Computed values

formula  space group  theory  remark  result
CeFeGeH2  P63/mmc  DFT-HSE06  -  theoretical band gap 0.00 eV
K2Y4Sn2S11  P4/ncc  r²SCAN+rVV10  -  conduction-band effective mass 0.50 mₑ
Mg2Zr3Rh3  P63/mcm  DFT-r2SCAN  -  ρλ product along the least favorable axis 19.4 ×10⁻¹⁶ Ω m²
ScTi4S8  R-3m  DFT-r2SCAN  -  ε″ (interband, 0.5 eV) 10; ε″ (interband, 0.75 eV) 3.2; ε″ (interband, 1 eV) 2.4; ε″ (interband, 1.25 eV) 4.4; ε″ (interband, 1.5 eV) 7.0; ε″ (interband, 2 eV) 12
Ca2Pt3AgGe4  P-4m2  DFT-r2SCAN  -  small-sphere absorption in water over the 400–700 nm range 31 μm²/μm³; small-sphere absorption in water over the 700–1350 nm range 5.0 μm²/μm³
V6CoPd  Pm-3  DFT-r2SCAN  -  g(EF) 0.97 per eV per atom
Mo2Mn5SiB2  P4/mbm  DFT-r2SCAN  -  total magnetic moment per atom 0.00 μB per atom
Nb6RhPd  I4/mmm  DFT-r2SCAN  -  real relative permittivity (n² − k²) at 633 nm -9.7; imaginary dielectric function ε2(633 nm) 36
CrTiF6  C2/m  r²SCAN+U  -  chromium 3d occupation number per atom 3.8; VBM-referenced center of mass of the occupied Cr 3d partial DOS -4.18 eV; titanium 3d occupation number per atom 1.9; VBM-referenced center of mass of the occupied Ti 3d partial DOS -3.69 eV; fluorine 2p occupation number per atom 5.6; VBM-referenced center of mass of the occupied F 2p partial DOS -5.87 eV
Rb3DyBi2Te6  C2/m  DFT-HSE06  4f levels left out  theoretical minimum direct band gap 2.39 eV
Ba2SrGa2  Immm  DFT-r2SCAN  -  wavelength of the reflectance dip 400 nm; minimum reflectance of the dip 39 %
C10H11NO3S  P-1  r²SCAN with spin–orbit coupling  -  Eg (r2SCAN+SOC) 2.69 eV
Sr3Se2S  P-3m1  DFT-HSE06  -  theoretical band gap 3.11 eV
Li3Pt2As  I41/amd  DFT-r2SCAN  -  spectral width of the hyperbolic regime 0.00 eV; avg. Im ε_inter for λ from 800 to 2500 nm 30
Cs3Pr3NpS8  R-3m  r²SCAN+rVV10  -  cell volume per atom 32.9 A^3/atom
SrAu6Bi2  Immm  DFT-r2SCAN  -  theoretical band gap 0.00 eV